First-principles data

Crystal  Symmetry  experiment  Theory  Remark  E_form [eV atom⁻¹]
Li₅Ag  P6̄2m  -  r2SCAN  -  -0.08
NbVSe5  Pnma  -  HSE06  -  -0.36
SrFe₂PAs  I4mm  -  PBEsol  -  -0.76
Li₃WO₃F₃  R3  -  HSE06  -  -2.64
SnCd₂SSe₂  P3m1  -  PBEsol  -  -0.49
CdAl₃N  Pm3̄m  -  MACE-MPA-0 (machine-learned potential)  -  -0.17
ordered GaP₀.₂₅Sb₀.₇₅  P4̄m2  -  LDA  doubtful: it includes the strain energy of another functional's geometry  -0.15
HfPdGe  P-6m2  -  PET-OMat-S (machine-learned potential)  -  -0.74
Rh₂NiZn₄  I4/mmm  -  r²SCAN+rVV10  -  -0.34
LaHfRh₂  P4/mmm  -  r2SCAN  -  -0.79
AgIn₅S₄Se₄  P4̄2m  -  BLYP  -  -0.58
CuAgHgGeSe₃Te  P1  -  LDA  -  -0.09
TaMnIrNi  Pmmm  -  r²SCAN-L  doubtful: it includes the strain energy of another functional's geometry  -0.40
LiN3  R-3m  LiN3 (C2/m): formation enthalpy = 10.8 kJ/mol, or 0.028 eV/atom (298 K)  PET-OMat-S (machine-learned potential)  -  -0.23
ordered Hg₀.₄Zn₀.₆S  R3m  -  SevenNet-l3i5 (machine-learned potential)  -  -0.50
InAl3P3Sb  P3m1  -  PBEsol  -  -0.32
In₂Ga₂AsSb₂P  Pm  -  SOGGA  -  -0.08
Be₃HgZn₂Te₆  P3m1  -  r2SCAN  -  -0.39
Li₂BaSrSb₂  P3̄m1  -  rSCAN  doubtful: it includes the strain energy of another functional's geometry  -1.12
MgY₂O₄  Cmcm  -  vdW-DF-cx  doubtful: it includes the strain energy of another functional's geometry  -3.35
TiAsH  F-43m  -  rVV10  -  0.03
MgScZr₂N  P4/mmm  -  r2SCAN  -  -0.86
Ni₂AuSn₂  P3m1  -  BLYP  -  0.01
Al₂SSeTe  Cm  -  PBEsol  -  -0.70
Al₂B₂P₃Sb  R3m  -  PET-OMAD-S (machine-learned potential)  -  -0.15
Ti₂H  C2/m  -  N12  -  -0.21
TaPdSi  P-62m  -  r2SCAN  -  -0.55
MgTiZn  P4/nmm  -  r2SCAN  -  -0.11
K₃Ag₃P₂  R3̄m  -  MACE-MPA-0 (machine-learned potential)  -  -0.32
YNi₄Si  Cmmm  -  r²SCAN+rVV10  -  -0.60
HfPtNiZn  F4̄3m  -  PBEsol  -  -0.65
BaInGa₂Ge  Imm2  -  optB88-vdW  doubtful: it includes the strain energy of another functional's geometry  -0.43